DFT results

Q: What does rev-vdW-DF2 give for RhPt₃Se₄I₂F₂ (space group P1)?
A: The mean atomic volume is 24.2 Å³ per atom.

Task: estimate the r2SCAN+rVV10 result for BiRu₄Zr₃ (space group Im-3m).
Answer: mean atomic volume 17.2 Å³ per atom

Task: estimate the HSE06+D3 result for chalcopyrite BeSiAs₂.
Answer: mean atomic volume 18.1 Å³ per atom

Task: estimate the HSE06 result for Ti₂YO₅F (space group Pnma).
Answer: mean atomic volume 11.3 Å³ per atom